polar orthorhombic (Pca21) HfO2 with Al on 6.25% of the cation sites, Ce on 3.12% of the cation sites and compensating vacancies on 1.56% of the O sites, stress-free, one quasi-random Hf29Al2CeO63 cell / HSE06 hybrid DFT (remark: not checked against measurements) / ε_∞ (mean): 4.39
Mo(HCl)NCl3 on β-Mo2N(001) with both Mo and N atoms in the terminating layer / optB88-vdW//rev-vdW-DF2 (remark: the same calculation in rev-vdW-DF2 missed its lab check; some starts fell apart, so it may be short-lived) / E_f (vs. Mo(s), HCl(g), NH3(g), H2(g)): -5.48 eV
Si36O75H6 model of amorphous SiO2 with a 1:6 OH-to-Si ratio, reaction Si-OH + H2O → Si-OH + H2O of one molecule with one Si-OH bond, single typical site, bond length 1.61 Å, target Si coordination: 4 O, leaving O coordination: 1 H and 1 Si, angle to the bond at O: 127° / PBE0-D3(BJ) on r2SCAN+rVV10 geometries (remark: barely checked against measurements; the glass is a bond-switching model; probably about 0.2 eV too low, to judge by coupled cluster on molecules) / transition-state energy relative to the gas-phase molecule and pristine glass: 1.01 eV / reaction barrier measured from the molecule's most stable state beside the bond: 1.49 eV
clean (110) surface of GaP, reaction AsH3(g) → AsH2* + H* (dissociative adsorption; AsH2 goes to the Ga atom and H to the P atom) at two bonded surface atoms (bare Ga and bare P), 1.25 nm² surface cell / rev-vdW-DF2//r2SCAN+rVV10 (remark: not checked against measurements) / adsorption energy prior to reaction (negative values indicate binding): -0.59 eV / reaction energy relative to the separated reactants: -0.90 eV